According to SevenNet-l3i5 (machine-learned potential), C5CrMoSi3 (No. 160) (remark: without LO-TO splitting) has an ω_max(Γ) of 935 cm^-1.